Calculated properties

HISS predicts that sigma-nickel pyrophosphate (010) (9.8 Å thick layer) (remark: not the ground state) has a net magnetic moment of 0.36 μB/atom. HSE06 gives Ni<sub>2</sub>PtF<sub>8</sub> (001) in C2/m, monoclinic (4.2 Å thick layer) (remark: not the ground state) a net magnetic moment of 0.36 μB/atom. HSE06 predicts that a (0001) film of Fe2Co3 (about 10 Å thick ({111} on the underlying cubic axes)) (remark: not the ground state) has a net magnetic moment of 2.24 μB/atom. LDA gives ZnMoF<sub>6</sub> in C2/m, monoclinic a net magnetic moment of 0.25 μB/atom. PBEsol gives Fe<sub>2</sub>Zr<sub>3</sub>Si<sub>4</sub> (010) in C2/m, monoclinic (5.8 Å thick layer) a net magnetic moment of 0.26 μB/atom. r2SCAN gives a (101)-oriented film of GdCo<sub>2</sub>B<sub>2</sub> (≈10-Å-thick layer) (remark: doubtful) a net magnetic moment of 1.40 μB/atom. HSE12s gives Fe<sub>5</sub>Si in P-3m1, trigonal a net magnetic moment of 2.35 μB/atom. HSE06 predicts that Cu<sub>2</sub>ZrF<sub>8</sub> (101) in I422, tetragonal (4.7 Å thick layer) has a net magnetic moment of 0.18 μB/atom.